Simulation summary

Formula, Space group, System, Theory, Work function [eV]
lutetium platinum silicide (LuPtSi), Pnma, (201) surface plane, r2SCAN, 3.8